First-principles data

## Y$_{11}$W$_{12}$SiO$_{48}$ in P1, #1
r²SCAN+U results
bulk modulus: 113 GPa

## HfTa$_{2}$SiB$_{4}$ in P$\bar{6}$m2, #187
GGA-PBEsol results
bulk modulus: 258 GPa

## Zr$_{9}$SiAs$_{8}$ in R$\bar{3}$, #148
r²SCAN results
bulk modulus: 122 GPa

## Na2NbO2(AsO4) in C2/c
r²SCAN results
bulk modulus: 63 GPa